DFT results

## AuAl2 (purple plague) (No. 225), platinum impurity atoms dissolved, rich limits set by the pure elements or spontaneous vacancies, ignoring other compounds
r2SCAN meta-GGA results
remark: this method missed its lab check; this route is in doubt
equilibrium E_a for Al-vacancy-assisted diffusion from the ground-state site, Au-rich: 3.29 eV
equilibrium E_a for Al-vacancy-assisted diffusion from the ground-state site, Al-rich: 6.19 eV